First-principles data

Ti4NbN4 (Cm, #8) | isotropic Eliashberg theory in r2SCAN | isotropic Eliashberg Tc (r2SCAN, SOC-corrected where applicable) 3.8 K